Simulation summary

| formula | symmetry | system | method | V/N [Å3/atom] |
|---|---|---|---|---|
| triclinic CdRbPBr3Cl3 | P1, triclinic | - | GGA-PBEsol | 33.3 |
| rhombohedral Ga5N4As | R3m, rhombohedral | - | GFN1-xTB (tight binding) | 15.0 |
| rhombohedral AlZnAsS | R3m, rhombohedral | ε_biax = +3% in the (10-10) plane | GGA-PBEsol | 21.9 |
| orthorhombic VCdCu2S2Se2 | Fmm2, orthorhombic | - | HISS | 21.4 |